r2SCAN+rVV10 predicts that TiIr2O7 (space group P2_1/c) has a volume per atom of 11 Å^3/atom.